{"formula": "hexagonal Mn₃Pt", "sg": "P6₃/mmc", "xc": "DFT-r2SCAN", "bulk modulus [GPa]": 120, "experimental value": "Mn3Pt (Pm-3m): bulk modulus 111 GPa"}
{"formula": "monoclinic In₄Ge₄Si₄AsP₃", "sg": "P2₁", "xc": "r2SCAN+rVV10", "bulk modulus [GPa]": 74}